DFT results

The (010) face of AlIn<sub>4</sub>As<sub>2</sub>Sb<sub>3</sub> (space group Cm) (thickness t = 6.7 Å) was studied in PBE+D3(BJ), where its calculated direct band gap equals 0.622 eV.